Crystal & Symmetry & Theory & Result & experimental value \\
\hline
Li2Mo3S4 & P-1 & r2SCAN & ΔE$_{f}$ -1.1 eV/atom & - \\
P2O5 & P321 & r2SCAN & ρ 3.36 g/cm³; formation energy with respect to competing phases 87 meV per atom; E$_{coh}$ per atom 5.03 eV/atom & P4O10 (phase not stated): density 2300 kg/m³ (298 K), cohesive energy 6734.3 kJ/mol (enthalpy of atomisation at 298 K) \\
trigonal C$_{5}$TaTiW$_{2}$Zr & P3m1, trigonal & r2SCAN & ρ 11.39 g/cm³; formation energy with respect to competing phases 101 meV per atom; E$_{coh}$ per atom 7.76 eV/atom; electronic DOS g(E$_{F}$) 0.29 per eV per atom & - \\
cubic PrRhTe (100) & F$\bar{4}$3m, cubic & r2SCAN+rVV10 & specific surface energy 1.1 J m⁻² & - \\